{"compound": "K2ZnAc2S5", "space_group": "P3m1", "method": "r2SCAN+rVV10", "D_calc [g/cc]": 4.41, "formation energy with respect to competing phases [meV atom⁻¹]": 91, "atomization energy per atom [eV per atom]": 4.52}
{"compound": "cobaltkieserite (CoSO4·H2O)", "method": "r2SCAN+U", "D_calc [g/cc]": 3.24, "formation energy with respect to competing phases [meV atom⁻¹]": -31, "observed": "density 3.13 g/cm³"}
{"compound": "RuBi4Br2", "space_group": "I4/m, No. 87", "method": "GGA-PBE", "D_calc [g/cc]": 7.15, "formation energy with respect to competing phases [meV atom⁻¹]": -24, "atomization energy per atom [eV per atom]": 3.12}
{"compound": "EuSnS2", "space_group": "Pmc2_1, No. 26", "method": "r2SCAN+rVV10", "D_calc [g/cc]": 5.53, "formation energy with respect to competing phases [meV atom⁻¹]": 41, "atomization energy per atom [eV per atom]": 4.47, "DOS at the Fermi level [per eV per atom]": 0.07}
{"compound": "LaCo5", "space_group": "Cmmm, No. 65", "method": "r²SCAN", "D_calc [g/cc]": 8.14, "formation energy with respect to competing phases [meV atom⁻¹]": 66, "atomization energy per atom [eV per atom]": 4.55, "DOS at the Fermi level [per eV per atom]": 0.77, "observed": "LaCo5 (P6/mmm): density 8.03 g/cm³ (X-ray density)"}
{"compound": "Rb5AuBi2", "space_group": "P63/mmc", "method": "r2SCAN+rVV10", "D_calc [g/cc]": 4.82, "atomization energy per atom [eV per atom]": 2.12}
{"compound": "sodium ferrite (NaFeO2)", "space_group": "C222_1, No. 20", "method": "r2SCAN+U", "D_calc [g/cc]": 2.86, "formation energy with respect to competing phases [meV atom⁻¹]": 125, "observed": "NaFeO2 (phase not stated): density 4.05 g/cm³"}
{"compound": "BaPbMn2O6", "space_group": "P6_3/mmc, No. 194", "method": "r²SCAN", "D_calc [g/cc]": 7.44, "formation energy with respect to competing phases [meV atom⁻¹]": 33, "atomization energy per atom [eV per atom]": 5.00}